Calculated properties

| Formula | Space group | Theory | Result |
|---|---|---|---|
| NaAgRuCl6 | P-31c | r²SCAN shifted to the HSE06 gap | computed onset above band gap 0.04 eV; onset of direct absorption at 10 per μm 1.83 eV; direct absorption at 589 nm 2.8 per μm; efficiency of an ideal solar cell 0.5 μm thick by direct absorption 31.1 % |
| rhombohedral NaRu(CO3)2 | R-3 | DFT (r2SCAN) | magnetic moment 0.00 μB per atom |
| tetragonal MgGa6 | P4/mmm | DFT (r2SCAN) | interband ε2 (3 eV) 9.0; interband ε2 (5 eV) 2.1 |
| rhombohedral ordered CaSn0.75Ge0.25N2 | R-3m | DFT (r2SCAN) | hole mass (in the ab plane) 1.1 m_e; hole mass (along c) 0.53 m_e |